Computed values

According to LAK on r2SCAN geometries, an O atom (bonded to 2 Ga; to 2 In and 1 Ga without the defect; 1.82 Å from the defect) at an O vacancy (charge +2; the missing O was bonded to 2 Ga and 1 Zn; nearest metals Ga at 1.7 Å, Ga at 2.3 Å, Zn at 2.5 Å, Ga at 3.4 Å and Zn at 3.7 Å) in amorphous In-Ga-Zn-O (In:Ga:Zn = 2:3:1) (remark: such values missed their lab check; a learned potential made the glass; includes a lasting rearrangement of the glass; the sign means little, as η is near 1) has an electric quadrupole coupling constant C_Q of the O-17 nucleus of 5.75 MHz. At the HSE06 hybrid DFT level, a vanadium atom occupying a hafnium lattice site in zircon-type hafnium silicate (charge -2, spin 3/2, about C2v symmetry, nucleus: Si with 4 O at 1.60 to 1.64 Å, 3.49 Å from the atom with the most spin, mean of 2 alike) (remark: the isotropic part lacks core polarization) shows a ²⁹Si A-tensor principal component of least magnitude of -1.01 MHz, an intermediate-magnitude principal value of the ²⁹Si hyperfine tensor of -1.32 MHz and a ²⁹Si HF tensor principal value A_ii (largest in magnitude) of -2.27 MHz. At the GGA-PBEsol level, the band of the C-C stretch of CH bonded to two C and Hf (the higher in wavenumber of 2 such; 2 modes per cell) at the reacting site before the step O-Hf(C5H5)(NMe2)(OH)* + H2O → O-Hf(C5H5)(OH)2* + HNMe2 (earlier: HfCp(NMe2)3 binds at O-H and loses NMe2 as HNMe2, then H2O replaces the grafted group's NMe2 with OH, releasing HNMe2) on Q³ α-cristobalite SiO2(101) surface (4.9 SiOH nm⁻²) (computational cell 1.6 nm² in area) (remark: not checked against measurements; rough, from few k-points) shows a sum of the two in-plane components of the infrared intensity per cell of 1.4 km/mol. At the r2SCAN+rVV10 level, bare SrO-terminated tetragonal SrTiO3(001) after adsorption of 2.5 HF per nm² (periodic surface cell, 1.21 nm² in area) (remark: from a provisional projection) shows an average H–O ICOHP of added H bonded to 1 O of -9.57 eV and a mean hydrogen–oxygen bond order (ICOBI) for added hydrogen bound to 1 O of 0.71. At the DD-PBE0 on HSE06 geometries level, the Cd_Ga–S_N pair in hexagonal gallium nitride (charge +1, spin 1/2, about C1 symmetry, nucleus: Ga with 4 N at 1.93 to 1.95 Å, 1.95 Å from the atom with the most spin, the higher in isotropic coupling's size of 2 such) (remark: the isotropic part lacks core polarization) shows an A_iso(⁶⁹Ga) of -79.9 MHz and an axial hyperfine coupling constant b of ⁶⁹Ga (with A∥ = a + 2b) of 2.03 MHz. At the r2SCAN meta-GGA level, cubic zinc selenide (F-43m) (tensile axis ∥ [110], all other σ_ij = 0) shows a true tensile stress σ at ε = 1% of 0.80 GPa, a true tensile stress σ at ε = 2.5% of 1.94 GPa, a true tensile stress σ at ε = 5% of 3.67 GPa, a true tensile stress σ at ε = 7.5% of 5.18 GPa, a true tensile stress σ at ε = 10% of 6.44 GPa and a true tensile stress σ at ε = 12.5% of 7.50 GPa. At the harmonic transition-state theory on RPBE//rev-vdW-DF2 level, the reaction ScCp2Cl* → Sc(cyclo[CCHCHCHCH])CpCl* + H* on Al/Sc-terminated Al3Sc(111) precovered with 3.4 CH3CH(CH2)CH3 per nm² (slab area 2.03 × 10⁻¹⁴ cm² per cell) (remark: may be too fast, as any rise to the separated fragments isn't counted; the reactant is unbound in this method, so this means little) shows a log10 of the forward rate constant in s⁻¹ at 200 °C of -14.0, a log10 of the forward rate constant in s⁻¹ at 300 °C of -9.5 and a log10 of the forward rate constant in s⁻¹ at 400 °C of -6.3. According to r2SCAN meta-GGA, Al on Si's site next to a vacancy of C in 3C-SiC (F-43m) (in its lowest form at each charge) (remark: not checked against measurements) has an algebraically smallest eigenvalue of P_ij, the elastic dipole tensor, in the +1 charge state with E_F at the valence-band edge (positive if the crystal expands) of 0.5 eV, an intermediate principal value of the elastic dipole tensor (positive = expansive) for charge state +1, Fermi level at the VBM of 3.5 eV and a highest principal component of the elastic dipole tensor, P_max (charge state +1, Fermi level at the valence band maximum, positive for expansion of the host) of 3.5 eV. According to r2SCAN-D4//ωB97X-D3(BJ), the gas-phase dissociative ionization e⁻ + VHEt3 → VHEt2⁺ (rearranged) + C2H5 + 2 e⁻ (remark: not checked against measurements; a ground state's spin is unsure) has a reaction threshold energy from thermochemistry at 0 K of 8.53 eV. According to BEEF-vdW on rev-vdW-DF2 geometries, an ordered monolayer of the sulfonic acid C8H18O3S (R-SO3H → RSO3* + ½ H2, R = octyl) on bare (110)-oriented NiAl surface (1-molecule cell, 4.33 molecules/nm²) (remark: this kind of calculation missed its lab check; such changes were mostly too negative) has a Φ_coated − Φ_uncoated of -1.35 eV. At the DD-PBE0 on HSE06 geometries level, a Hg_Ge center in rutile germanium dioxide (P42/mnm) (charge state 0, spin S = 1, roughly D2h local symmetry) shows a total germanium spin population of -0.01 electrons, a total mercury spin population of 0.53 electrons and a total oxygen spin population of 1.47 electrons. At the r2SCAN+rVV10 level, a Pb_As center in monoclinic arsenic triselenide (C2/m) (4i lattice site, nearest-neighbour shell of 3 Se atoms, mean separation 2.47 Å) shows a shortest Pb–Se separation, defect charge -1 of 2.83 Å and a distance of the Pb atom from the lattice site, charge -1 of 0.47 Å. According to r2SCAN+rVV10, w-Al0.75Sc0.25N with mutually compensating cation and nitrogen vacancies (2.08% and 2.08% of the respective sublattices) (cell relaxed to zero stress, single Al35Sc12N47 SQS, lowest-energy polarization inversion path found with no imposed uniformity, 48 f.u.) has a transition-state cell volume normalised by the number of cation sites of 22.66 Å³, a c/a ratio at the transition state of 1.527 and a computed bandgap (at the transition state) of 2.01 eV. According to B2GP-PLYP-D3(BJ)//ωB97X-D3(BJ), the gas-phase dissociative electron attachment e⁻ + BPhCl2 → BCl2⁻ + Ph (remark: not checked against measurements) has a reaction threshold energy from thermochemistry at 0 K of 3.91 eV. According to r2SCAN meta-GGA, an In atom (bonded to 5 O; 2.90 Å from the defect) at an O vacancy (charge +2; the missing O was bonded to 2 In and 2 Zn; nearest metals Zn at 2.0 Å, In at 2.4 Å, Zn at 2.6 Å, In at 2.9 Å and Zn at 3.3 Å) in amorphous indium zinc oxide with an atomic In:Zn ratio of 1:5 (remark: not checked against measurements; a learned potential made the glass; without the cell's charged background, about 0.2 eV higher per unit of positive charge; with the core hole its sign may differ) has an In 1s binding energy shift in the initial-state approximation, relative to the In mean in the pristine film of 0.51 eV and an initial-state contribution to the In 1s binding energy shift, referenced to the same atom with no defect present of 0.20 eV. According to LAK on r2SCAN geometries, an O atom (bonded to 1 In and 2 Ga; to 2 In and 2 Ga without the defect; 2.97 Å from the defect) at an O vacancy (charge +2; the missing O was bonded to 1 In and 3 Ga; nearest metals Ga at 2.2 Å, Ga at 2.3 Å, Ga at 2.3 Å, In at 2.7 Å and Ga at 3.0 Å) in amorphous indium gallium oxide with an atomic In:Ga ratio of 1:1 (remark: such values missed their lab check; a learned potential made the glass) has an electric quadrupole coupling constant C_Q of the O-17 nucleus of 4.43 MHz.